First-principles data

Q: What does r²SCAN give for trigonal Ca2CN2F2 [P-3m1, trigonal]?
A: The εs is 7.1.

Task: estimate the r²SCAN result for monoclinic KCO2N3 [P2_1/c, monoclinic].
Answer: mean on-site interatomic force constant (IFC) for K 29 N/m, mean on-site interatomic force constant (IFC) for C 909 N/m, mean on-site interatomic force constant (IFC) for O 385 N/m and mean on-site interatomic force constant (IFC) for N 678 N/m

Task: estimate the r2SCAN+rVV10 result for orthorhombic ThBa3Se7 [Imm2, orthorhombic] (for T = 600 K).
Answer: frequency at which the normalised accumulated lattice thermal conductivity for 100 nm crystallites reaches 50% 38 cm⁻¹ and frequency at which the normalised accumulated lattice thermal conductivity for 100 nm crystallites reaches 90% 86 cm⁻¹

Task: estimate the r²SCAN result for orthorhombic GaLi3SiO5 [Pna2_1, orthorhombic] (for T = 600 K).
Answer: frequency ω at which the normalized cumulative κL reaches 50% 74 cm⁻¹ and frequency ω at which the normalized cumulative κL reaches 90% 181 cm⁻¹